LAK on r2SCAN geometries run on amorphous mixed oxide of indium, gallium and zinc in the atomic proportions 2:1:2, O atom (bonded to 2 In and 2 Ga at 1.83 to 2.58 Å), sample 5, generated by quenching, no defect introduced (remark: such values missed their lab check; a learned potential made the glass) finished: ¹⁷O NMR quadrupolar coupling parameter C_Q = 4.11 MHz
r2SCAN+rVV10 run on SiH3(NiPr2)/Al(111), clean surface, molecular adsorption, coverage 0.91 nm⁻² (remark: this method missed its lab check) finished: electronic adsorption energy ΔE_ads, exothermic negative = -0.53 eV
DFT (r2SCAN) run on Ir in Fm-3m, cleavage through a sheet of S on Ir sites in the (111) plane, 3.91 S per nm² or 1 per 4 primitive cells of the plane, neutral cell, cut between atomic planes 2.22 Å apart finished: rigid decohesion energy at an opening of 0.25 Å = 0.436 J/m^2, rigid decohesion energy at an opening of 0.45 Å = 1.068 J/m^2, rigid decohesion energy at an opening of 0.65 Å = 1.705 J/m^2, rigid decohesion energy at an opening of 0.9 Å = 2.379 J/m^2, rigid decohesion energy at an opening of 1.4 Å = 3.258 J/m^2, rigid decohesion energy at an opening of 2.2 Å = 3.835 J/m^2
DFT (r2SCAN) run on amorphous Ga2O3, O atom (of a hydroxyl; neighbours Ga at 1.89 Å (which has 5 O), Ga at 1.99 Å (4 O); H at 0.987 Å; 0.99 Å from the defect) at interstitial H (charge -1; as a hydroxyl; nearest metals Ga at 2.4 Å, Ga at 2.5 Å, Ga at 2.7 Å, Ga at 2.7 Å and Ga at 2.8 Å) (remark: such values missed their lab check; a learned potential made the glass; metals trap two of the electrons; the sign means little, as η is near 1) finished: ¹⁷O NMR quadrupolar coupling parameter C_Q = -5.09 MHz, electric field gradient asymmetry parameter = 0.90
one-shot HSE06 on r2SCAN+rVV10 orbitals and geometries run on a free-standing (011) film of 12 cation layers cut from polar orthorhombic (Pca21) ZrO2, polar axis c, with 3 H2O taken up on each face and 1 × (H⁺ taken off on the positive face and H⁺ added on the negative face) per 38 Å² cell (remark: not checked against measurements; the bare film is only metastable; some molecules are loosely bound and turn easily; sensitive to the arrangement of H) finished: shift in bulk-based ionization potential from the bare-slab value (averaged over both surfaces) = -0.13 eV
DD-r2SCAN run on 4H-SiC, gallium-vacancy pair (Ga_Si–V_Si), Si(h) and Si(k) sites, total magnetization 3 μ_B (q = -2) and 2 μ_B (q = -3) (remark: the spin is unsure; the pair isn't bound at some charges; from an extrapolated curve; such barriers missed their lab check, and real ones can be far lower) finished: classical barrier for electron capture at charge state -2 (configuration-coordinate diagram) = 0.09 eV
DD-PBE0 on HSE06 geometries run on monoclinic HfO2 in P21/c, Zr on Hf's site next to interstitial N, charge 0, spin 1/2, about C1 symmetry, nucleus: Hf with 7 O at 2.09 to 2.29 Å and 1 N at 2.18 Å, 2.18 Å from the atom with the most spin (remark: this charge is never the stable one) finished: Voronoi atomic spin population ρ = -0.002 electrons
r2SCAN on HSE06 geometries run on low quartz (SiO2), zirconium-zirconium pair (Zr_Si–Zr_Si), charge -1, spin 1/2, about C1 symmetry, nucleus: Zr with 4 O at 1.97 to 1.99 Å, part of the defect and with the most spin (remark: hardly checked against measurements for such a metal; a lower, rearranged state exists; much of the isotropic part may be the PAW potential's error; the isotropic part is numerically unsure by about 3 MHz; the orbital term is left out, and may be large; the isotropic part lacks core polarization; in a test radical the isotropic part was over 25% off the all-electron value) finished: ⁹¹Zr Fermi contact term A_iso = -190 MHz